DFT results

| compound | system | functional | remark | result |
|---|---|---|---|---|
| O-vacancy defect near the interface of an amorphous Al₂O₃ film on amorphous In₃GaZn₂O₈ | 2.2 Å into the amorphous Al2O3 from interface 1, total charge +1, reaction: H in the O vacancy → the vacancy + H on a nearby anion | r2SCAN + harmonic transition-state theory | one path at one site in one model; an end point may not be fully relaxed; more than one step, with one saddle converged; the products have a lower arrangement; only H's modes are counted; no tunnelling; not checked against measurements | kinetic isotope effect on the reverse rate constant, kH/kD, at 125 °C 4.6; kinetic isotope effect on the reverse rate constant, kH/kD, at 400 °C 2.5 |
| electron-attachment-induced cleavage of vapor-phase S(O)H₂ into neutral H₂S and the atomic oxygen anion | - | r2SCAN-D4//ωB97X-D3(BJ) | not checked against measurements | minimum energy thermochemically required for the reaction at 0 K 1.42 eV |
| COOH adsorbed on Mo(110) | - | optB88-vdW//rev-vdW-DF2 | the same calculation in rev-vdW-DF2 missed its lab check | formation energy w.r.t. H₂O(g) + CH₄(g) + H₂(g) 0.51 eV |
| solid Al(iPr-guan)2(NMe2) | molecular solid, C2/c, 2 f.u. per primitive cell | rev-vdW-DF2 | - | mass density 1.105 g/cm3; lattice parameter (unique axis) 8.536 Å |
| first saddle point along the reaction coordinate for Zr–O cleavage by HF₂⁻ in water (ZrO₂ modeled as a Zr(OH)₃-OZr(OH)₃ cluster) | 3 further explicit waters, etchant at 1 mol/L, a path on which the metal first binds the new group; at this point: Zr-F forms | B3LYP-D4/C-PCM | - | zirconium–oxygen separation along the bond to the leaving group 1.950 Å; absolute value of the imaginary frequency 110 cm⁻¹; length of the partially formed Zr-F bond 2.939 Å; ∠(forming bond, bond to LG) 83 ° |
| α-cristobalite SiO₂ (101) with silanol number αOH = 4.9 nm⁻² (single silanols) | O atom (in C8H19N2OW; bonded to H and W; accepting an H bond from O, donating an H bond to O) of the adsorbed product of the step O-W(NtBu)2(NMe2)* + H2O → O-W(NtBu)2(OH)* + HNMe2 (earlier: W(NtBu)2(NMe2)2 binds at O-H and loses NMe2 as HNMe2), surface concentration Γ = 0.61 nm⁻² | HSE06 ΔSCF on r2SCAN+rVV10 geometries | not checked against measurements; the product may have lower forms | O 1s XPS peak shift in binding energy, referenced to O with 2 bonded H neighbours in H₂O vapour -2.31 eV |
| amorphous In-Ga-Zn-O (In:Ga:Zn = 1:4:1) | In atom (bonded to 5 O; 2.01 Å from the defect) at an O vacancy (charge 0; the missing O was bonded to 1 In and 2 Ga; nearest metals Ga at 1.6 Å, Ga at 1.7 Å, In at 2.0 Å, Ga at 3.0 Å and Ga at 3.3 Å) | HSE06 on r2SCAN geometries | such values missed their lab check, which had only other elements; a learned potential made the glass; the sign means little, as η is near 1 | C_Q (e²qQ/h) of ¹¹⁵In -181 MHz |
| silicon | substitutional Ta dopant, 1×10²⁰ cm⁻³ defects in the +1 charge state, Ta displaced from the lattice site on relaxation, without phonon–carrier scattering | r2SCAN + T-matrix and Boltzmann transport | this method missed its lab check on dopants that give free carriers | defect contribution to the mean phonon scattering rate at 1 THz 1.4 ns⁻¹; defect contribution to the mean phonon scattering rate at 1.5 THz 15 ns⁻¹; defect contribution to the mean phonon scattering rate at 2 THz 340 ns⁻¹; defect contribution to the mean phonon scattering rate at 3 THz 170 ns⁻¹; defect contribution to the mean phonon scattering rate at 4 THz 170 ns⁻¹; defect contribution to the mean phonon scattering rate at 6 THz 150 ns⁻¹ |
| the reaction CH3CH2CH2C* → CH3CH2CHC* + H* on Ru(0001) | - | rev-vdW-DF2 | - | d(C–H) at the transition state for the bond being cleaved 1.60 Å; magnitude of the TS imaginary frequency with the slab atoms held fixed 808 cm⁻¹; Bader charge on the adsorbate in the transition state (net) -0.48 e; ZPVE correction to the forward barrier height -0.13 eV |
| polar Pca2₁ ZrO₂ containing In on 12.5% of cation sites together with compensating O-site vacancies on 3.12% of O sites | stress-free, single Zr₂₈In₄O₆₂ special quasirandom structure, collective polarization reversal through the nonpolar tetragonal intermediate | r2SCAN+rVV10 | not checked against measurements | polarisation switching barrier 28.8 meV per formula unit; total energy change on polarization reversal with the dopant configuration frozen 27.0 meV per formula unit; c-axis spontaneous polarization, half the polarization change on switching 40.4 μC/cm2 |
| unsupported 8-cation-layer Hf₀.₅Zr₀.₅O₂ (1̄11) slab cleaved from the monoclinic P21/c phase | alternating Hf and Zr planes, bare surfaces | r2SCAN+rVV10 | not checked against measurements | effective coordination number (ECN) in cation layer 7, counting from the face with higher E_vac 6.8; effective coordination number (ECN) in cation layer 8, counting from the face with higher E_vac 5.8 |
| the gas-phase dissociative ionization e⁻ + TeHI → TeH + I⁺ + 2 e⁻ | - | PBE0-D3(BJ)//ωB97X-D3(BJ) | not checked against measurements | minimum energy thermochemically required for the reaction at 0 K 12.01 eV |
| native cobalt oxide, modelled as wurtzite CoO(0001) with 5.7 bridging OH/nm² | reaction Ru(EtCp)2 → C14H17Ru* + H* (by C-H scission; Ru(EtCp)2 = bis(ethylcyclopentadienyl)ruthenium) at a full inhibitor layer of aniline (bound by aniline + OH* → C6H6N* + H2O; 3.6 per nm²), A = 1.40 nm², P = 10 Pa | transition-state theory on r2SCAN+rVV10 | not checked against measurements; an unconfirmed saddle; with estimated vibrations | activation energy for reaction out of the adsorbed state from the Arrhenius equation at 250 °C 1.55 eV; log10 of the first-order pre-exponential factor for reaction of the adsorbed species in s⁻¹ at 250 °C 13.2; base-10 logarithm of the unimolecular rate constant from the adsorbed state in s⁻¹ at 250 °C -1.8; lg(rf / s⁻¹) per site, reverse reaction excluded, T = 250 °C -9.7 |
| hydroxylated m-ZrO₂(1̄11), bridging OH coverage 4.5 nm⁻² | reaction O-H* + Hf(NMe2)4 → O-Hf(NMe2)3* + HNMe2 (Hf(NMe2)4 = tetrakis(dimethylamido)hafnium) at a full inhibitor layer of (dimethylamino)trimethylsilane (bound by SiMe3(NMe2) + H* → SiC3H9* + C2H7N; 3.0 per nm²), less one molecule per cell,, cell footprint 1.33 nm² | rev-vdW-DF2//r2SCAN+rVV10 | not checked against measurements | apparent barrier (transition state vs. separated reactants) -0.03 eV; surface reaction barrier starting from the adsorbed state 0.43 eV; inhibitor-induced shift in transition-state energy (inhibited minus uninhibited surface, each at its best site) 1.86 eV; ΔE_rxn (separated reactants → adsorbed products) -0.77 eV; overall reaction energy, separated reactants to separated products -0.95 eV |
| layered hexagonal (held flat) GaN with compensating vacancies on 4.17% of the cation sites and compensating vacancies on 4.17% of the N sites | stress-free, Ga46N46 cell | r2SCAN+rVV10 | - | a 3.310 Å; unit-cell parameter c 4.689 Å |
| hydroxylated hexagonal La2O3(0001), with 10.0 OH per nm² | etch step *La + *OH + HBr(g) → *La-Br + H2O(g) (HBr turning OH into H2O), simulation cell with a 1.20 nm² cross-section parallel to the surface | ωB97M-V//r2SCAN+rVV10 | not checked against measurements; a higher saddle may lie on the way; a lower path may exist; the saddle covers only a later part of the step; the saddle may be that of another motion; the surface has many forms, and lower ones may exist; the surface is metastable, as it has a lower form | activation energy referenced to the starting configuration of the path 0.79 eV; energy of the transition state relative to the isolated reactants -1.41 eV |